Calculated properties

Compound	Symmetry	Functional	Volume [Å^3/atom]
Hf2SnBiSb2	Cm	MACE-MPA-0 (machine-learned potential)	24.4